crystal, space group, case, method, remark, result
As adsorbed on free-standing single-layer 2H-WSe2, -, -, HSE06 hybrid DFT, the same atoms are lower as another defect; a charge is only barely stable; such values missed their lab check, ε(+/0) − E_v 0.14 eV; donor ionization energy (+/0) 1.94 eV; (+1/0) charge transition level relative to the vacuum level -5.33 eV; acceptor ionization energy (0/-) 2.06 eV; E_c − ε(0/-) 0.02 eV; (0/-1) charge transition level relative to the vacuum level -3.42 eV
monoclinic ZrO2, P21/c, "Ta on Zr's site next to Y on Zr's site, in its lowest form at each charge", r2SCAN meta-GGA, its two charges lie on unlike sites or axes; not checked against measurements, acceptor ionization energy (0/-) 4.04 eV; pressure coefficient of ε(0/-1) − E_V 14 meV/GPa; pressure coefficient of E_C − ε(0/-1) -13 meV/GPa
YAG (Y3Al5O12), -, yttrium-site silver (Ag_{Y}), HSE06 hybrid DFT, less sure for a partly filled d or f shell; a charge may not be stable; the carriers may be the host's own; the host's gap may be too narrow, ε(2+/+) − E_v 0.43 eV; E_c − ε(2+/+) 5.86 eV
AlN, -, "calcium–zinc complex (Ca_{Al}–Zn_{Al}), most stable configuration of each charge state", r2SCAN meta-GGA, not checked against measurements, acceptor ionization energy (0/-) 0.51 eV; pressure coefficient of ε(0/-1) − E_V 2 meV/GPa; pressure coefficient of E_C − ε(0/-1) 40 meV/GPa
theta-Al2O3, -, "aluminum vacancy (V_{Al}), Al site with 4 O ligands, mean bond length 1.77 Å, net spin moment 2 μB when the charge is +1 and 3 μB when it is 0", r2SCAN meta-GGA, the spin is unsure; one charge would lose its carrier to a band; this method missed its lab check, ε(+/0) − E_v -0.38 eV; donor ionization energy (+/0) 5.95 eV
In3AlAs4, P-43m, "Nb on Al's site, an ordered alloy", DD-RSH-CAM, "spin-orbit coupling matters here, and is left out; less sure for a partly filled d or f shell", ε(+/0) − E_v 0.49 eV; donor ionization energy (+/0) 0.67 eV
Al7BN8, Cm, "C on B's site, an ordered alloy", DD-RSH-CAM, this method missed its lab check, ε(0/2-) − E_v 4.43 eV; E_c − ε(0/2-) 1.47 eV
HfZrO4, Pc, "oxygen-site nitrogen (N_{O}), on the O sublattice with 2 Hf and 2 Zr neighbours, average bond length 2.19 Å, total magnetization 1 μB for q = +4 and 0 μB for q = +3", DD-r²SCAN, it has rearranged away from the named sites; one charge is never the lowest (negative U), ε(4+/3+) − E_v 1.48 eV; E_c − ε(4+/3+) 4.85 eV
rutile (TiO2), -, titanium-site magnesium (Mg_{Ti}), DD-RSH-CAM, -, ε(0/2-) − E_v 0.94 eV
InAlP2, P-4m2, hydrogen at an interstitial site (H_{i}), DD-RSH-CAM, a lower state may be missing; this method missed its lab check, ε(+/-) − E_v 1.33 eV; E_c − ε(+/-) 1.04 eV
diamond cubic Si, Fd-3m, "Ga on Si's site next to In on Si's site, net spin 0 μB at charge 0 and 1 μB at charge -1", HSE06 hybrid DFT, -, acceptor ionization energy (0/-) 0.66 eV; E_c − ε(0/-) 0.48 eV
Ga7AlAs8, F-43m, "arsenic-site selenium (Se_{As}), ordered alloy, 16e, local environment 1Al+3Ga, average bond 2.45 Å", DD-RSH-CAM + a hydrogenic model with r²SCAN's band mass, "spin-orbit coupling matters here, and is left out; this method missed its lab check", ε(+/0) − E_v 1.71 eV; donor ionization energy (+/0) 0.00 eV
monoclinic HfO2, P2_1/c, "lutetium–sulfur complex (Lu_{Hf}–S_{O}), most stable configuration of each charge state", r2SCAN meta-GGA, not checked against measurements, ε(+/-) − E_v 1.50 eV; pressure coefficient of ε(+1/-1) − E_V -24 meV/GPa; pressure coefficient of E_C − ε(+1/-1) 29 meV/GPa
trigonal LiNbO3, -, niobium-site palladium (Pd_{Nb}), G0W0@r²SCAN + r²SCAN relaxation energies, less sure for a partly filled d or f shell; a charge may not be stable; the host's gap is unsure; not converged with the cell's size; not checked against measurements, ε(-/2-) − E_v 3.22 eV
β-Si3N4, P63/m, "P on Si's site next to P on Si's site, net spin 0 μB at charge +2 and 1 μB at charge +1", HISS, one charge is never the lowest (negative U); the pair isn't bound at some charges; this method missed its lab check, ε(2+/+) − E_v 4.09 eV; E_c − ε(2+/+) 2.53 eV
InAl3As4, P-43m, "interstitial Si, an ordered alloy", r²SCAN with HSE06 band edges, a lower state may be missing; the guest may have taken a host atom's site; an unsure finite-size correction, ε(4+/2+) − E_v 0.34 eV; E_c − ε(4+/2+) 1.81 eV
ZrSiO4, I41/amd, "F on O's site, net spin 0 μB at charge +1 and 1 μB at charge 0", DD-r²SCAN, one charge is never the lowest (negative U), ε(+/0) − E_v 6.43 eV; donor ionization energy (+/0) 1.25 eV
sinoite (Si2N2O), -, "silicon-site cobalt (Co_{Si}), total magnetization (μB): 4 for q = -1, 3 for q = -2", DD-r²SCAN, -, ε(-/2-) − E_v 4.24 eV; E_c − ε(-/2-) 3.81 eV
α-quartz SiO2, P3221, "P on Si's site next to a vacancy of Si, net spin 0 μB at charge -1 and 1 μB at charge -2", HSE06 hybrid DFT, one charge is never the lowest (negative U), ε(-/2-) − E_v 5.23 eV; E_c − ε(-/2-) 2.59 eV
Al4Sb3As, P-43m, "aluminum-site iron (Fe_{Al}), alloy with ordered site occupancies", HSE06 hybrid DFT, "spin-orbit coupling matters here, and is left out; less sure for a partly filled d or f shell; this method missed its lab check", acceptor ionization energy (0/-) 0.37 eV; E_c − ε(0/-) 1.05 eV
C-type Y2O3, -, "yttrium vacancy (V_{Y}), 6-coordinate Y site, mean Y–O bond length 2.28 Å, spin-only moments 0 μB (charge -1) and 1 μB (charge -2), charge -1 in a higher-lying local minimum", r2SCAN meta-GGA, one charge is never the lowest (negative U); a lower electronic state was found; the host itself traps this carrier about as well; this method missed its lab check, ε(-/2-) − E_v 0.32 eV; E_c − ε(-/2-) 4.35 eV
GaAlSb2, P-4m2, "Cl on Sb's site, an ordered alloy", DD-RSH-CAM, "spin-orbit coupling matters here, and is left out", ε(2+/0) − E_v 0.60 eV; E_c − ε(2+/0) 0.57 eV
interstitially incorporated Ni in amorphous MgAl2O4, -, "lowest-energy site per supercell, averaged over supercells", r²SCAN+rVV10 on r²SCAN geometries, not checked against measurements; a learned potential made the glass; charge or spin leaves the guest in some cells; inside a band, ε(3+/2+) − E_v -0.51 eV
rhombohedral LaAlO3, -, "lanthanum-site strontium (Sr_{La}), most stable configuration of each charge state", DD-r²SCAN, not checked against measurements, acceptor ionization energy (0/-) 0.63 eV